Calculations on Br on F's site in CaF2 (Fm-3m) with DFT (r2SCAN) yield a distance from the Br atom to its nearest neighbour, F (charge +2) of 1.97 Å, a displacement of the Br atom from the lattice site (charge +2) of 0.19 Å, a distance from the Br atom to its nearest neighbour, F (charge +1) of 2.49 Å, a displacement of the Br atom from the lattice site (charge +1) of 0.00 Å, a distance from the Br atom to its nearest neighbour, Ca (charge 0) of 2.61 Å and a displacement of the Br atom from the lattice site (charge 0) of 0.01 Å.
With hybrid DFT (HSE06), we obtain for Be_Ga–Zn_Ga in wurtzite gallium mononitride (M_tot = 1 μ_B at q = +1, M_tot = 0 μ_B at q = 0) (remark: one charge is never the lowest (negative U); from an extrapolated curve; such values missed their lab check) a relaxation energy (charge +1, from the geometry of charge 0) of 1.06 eV and a Huang Rhys factor (charge +1, from the geometry of charge 0) of 20.
Calculations on a surface Rh atom (bonded to 9 Rh, and to Cl and W of the adsorbate; 0.1 Å above the adsorbate-free surface's top heavy atom) beside reacted WOCl4 (split into Cl2OW (on Rh) and 2 × Cl (on Rh)) on adsorbate-free Rh(111) (1.01 nm⁻² coverage) with RPBE ΔSCF on r²SCAN+rVV10 geometries (remark: its lab check passed, but had no case like this; other products may be lower) yield a core-level Rh 3d5/2 binding energy (from the Fermi level, calibrated to one measured line) of 307.10 eV and a core-level Rh 3d5/2 binding-energy shift (relative to the substrate's own line) of -0.12 eV.
Calculations on an O atom (bonded to 2 In and 2 Ga; 3.76 Å from the defect) at an O vacancy (charge +2; the missing O was bonded to 2 In and 1 Ga; nearest metals Ga at 2.0 Å, In at 2.2 Å, In at 2.6 Å, In at 3.0 Å and Ga at 3.4 Å) in amorphous In-Ga mixed oxide with a molar In-to-Ga ratio of 2:1 with DFT (r2SCAN) (remark: such values missed their lab check; a learned potential made the glass) yield a quadrupole coupling C_Q of ¹⁷O of 3.90 MHz and a field-gradient asymmetry η of 0.74.
With r²SCAN+rVV10, we obtain for the etch step (*AsH)(*F)GaF2 → the surface without it + GaF3(g) (GaF3 leaving; once the site has reacted with 3 HF) on clean GaAs(110) surface (computational cell spanning 1.35 nm² in the surface plane) (remark: its k-points omit Γ, so the gap may be too wide) a highest occupied level of the slab (before the step, relative to vacuum) of -6.05 eV, a lowest unoccupied level of the slab (before the step, relative to vacuum) of -4.33 eV, a highest occupied level of the slab (after the step, with any gaseous product gone, relative to vacuum) of -5.25 eV and a lowest unoccupied level of the slab (after the step, with any gaseous product gone, relative to vacuum) of -3.56 eV.
With DD-RSH-CAM, we obtain for Br incorporated on the As sublattice in Al8As7Sb (F-43m, #216) (ordered alloy, 24g site, 4 Al neighbours at a mean 2.47 Å) a highest stable charge of 2 e and a lowest stable charge of 0.00 e.
With HSE06 on r²SCAN geometries, we obtain for an O atom (bonded to 2 In and 2 Zn; 2.62 Å from the defect) at an O vacancy holding one H (charge -1; as H on metal; the missing O was bonded to 1 In, 2 Ga and 1 Zn; nearest metals Ga at 1.8 Å, In at 1.9 Å, Ga at 2.3 Å, Zn at 2.3 Å and Ga at 3.5 Å) in amorphous In-Ga-Zn oxide (In:Ga:Zn = 3:2:1) (remark: such values missed their lab check; a learned potential made the glass; metals trap two of the electrons, and in HSE06 such forms are almost never as stable as charge +1) a quadrupole coupling C_Q of ¹⁷O of 3.02 MHz.
Calculations on a Bi atom occupying an Al lattice site in sapphire (Al2O3) (charge +2, no free-carrier scattering, 1e20 defects/cm³, averaged over directions) with HSE06 (partly with r²SCAN force constants) + T-matrix and Boltzmann transport (remark: the same calculation in r2SCAN missed its lab check on dopants that give free carriers; the defect's scattering is probably a little low; may not be converged in the phonon mesh) yield a lattice thermal conductivity at 200 K of 34.9 W/(m K), a lattice thermal conductivity at 400 K of 18.4 W/(m K) and a lattice thermal conductivity at 600 K of 13.0 W/(m K).
With ωB97M-V/SMD//B3LYP-D4, we obtain for Ti–O bond cleavage in Ti(OH)2F-OTi(OH)3 (a cluster model of TiO2) by OH⁻ in aqueous solution (explicit solvation by 3 extra waters, 1 molar etchant, hydrolytic mechanism) (remark: this method missed its lab check; includes the metal's uptake of water; the metal may hold too few waters; forms with a further bridge, which can be much lower, were left out) a Gibbs energy of the reactant complex relative to the separated reactants (25 °C) of -54.3 kJ/mol and a Gibbs energy of the transition state relative to the separated reactants (Ti-O breaks, 25 °C) of -18.4 kJ/mol.
Calculations on La_Zr–La_Zr in zircon-type ZrSiO4 (q = -1, S = 1/2, approximate Cs symmetry) with PBEsol on HSE06 geometries yield a net spin on all the La atoms of 0.03 electrons, a net spin on all the O atoms of 0.99 electrons, a net spin on all the Si atoms of -0.01 electrons and a net spin on all the Zr atoms of -0.01 electrons.
With DD-PBE0 on HSE06 geometries, we obtain for La_Zr–N_O in baddeleyite (zirconium(IV) oxide) (charge -1, spin 1/2, on the O site with 4 Zr at a mean 2.21 Å, about C1 symmetry, nucleus: Zr with 6 O at 2.06 to 2.26 Å and 1 N at 2.28 Å, 2.28 Å from the atom with the most spin) (remark: this charge is never the stable one) a quadrupole coupling eQVzz/h of ⁹¹Zr of -17.7 MHz and a net spin on the atom (in its Voronoi cell) of -0.005 electrons.
Calculations on tin diffusing by the vacancy mechanism in TiC (titanium(IV) carbide) (Fm-3m, cubic) (replacing carbon, with a carbon-site vacancy as its partner) with RPBE on r²SCAN geometries (remark: not checked against measurements) yield a solute-vacancy binding energy (positive if they attract) of 0.09 eV.